DFT results

According to HSE, monoclinic Cd$_3$Zn$_2$Se$_3$Te$_2$ [#8] (-2.25% strain applied along the [100] axis) has a theoretical band-gap energy of 1.38 eV. According to LDA+SOC, cubic NpAl$_3$ [#221] (+4.5% strain along [110], no Poisson relaxation) (remark: not the ground state) has a theoretical band-gap energy of 0.00 eV. At the HSE level, InNbP2O8 [C2/m] shows a theoretical band-gap energy of 3.12 eV. According to HISS, orthorhombic BaNiGe$_2$ [#63] has a theoretical band-gap energy of 0.00 eV. At the HSE level, tetragonal Ca$_5$In$_4$Al [#123] (lattice fixed to that of Ca$_5$Mg$_4$Al) shows a theoretical band-gap energy of 0.00 eV. At the HSE level, monoclinic Ti$_2$Ni$_2$SiGe [#11] (pressurized to 12 GPa) shows a theoretical band-gap energy of 0.00 eV. At the HISS level, orthorhombic NbCo$_6$Si$_5$ [#65] (pressurized to 6 GPa) shows a theoretical band-gap energy of 0.00 eV. At the HSE level, orthorhombic PbCdSn$_2$TeSe$_3$ [#25] shows a theoretical band-gap energy of 0.00 eV. According to LDA, In4Sb3PS4 [Cm] has a theoretical band-gap energy of 0.00 eV. At the HSE level, Pt2Fe5Pd [Imm2] (on the lattice of Mn2Fe5Pd) shows a theoretical band-gap energy of 0.00 eV. According to vdW-DF3-opt2, BaHgAsF [P4/nmm] has a theoretical band-gap energy of 0.00 eV. According to Hartree-Fock, trigonal RhC$_6$N$_6$H$_3$ [#162] (under biaxial strain of -2.4% in the (0001) plane) has a theoretical band-gap energy of 15.67 eV. At the PBEsol+SOC level, cubic TaPt$_2$ [#227] (lattice fixed to that of TaCo$_2$) shows a theoretical band-gap energy of 0.00 eV. At the r2SCAN+rVV10 level, Ta4Te7S [Pm] (+4.5% biaxial strain in the (001) plane) shows a theoretical band-gap energy of 0.00 eV. At the HSE level, monoclinic MoAs$_2$ [#12] (under biaxial strain of -2% in the (010) plane) shows a theoretical band-gap energy of 0.00 eV. In the lab, unstrained MoAs2 (C2/m) shows a band gap of 0 eV (a metal, no gap). According to r²SCAN, orthorhombic Ba$_3$HfTi$_2$O$_9$ [#38] (under biaxial strain of -0.75% in the (010) plane) has a theoretical band-gap energy of 2.98 eV.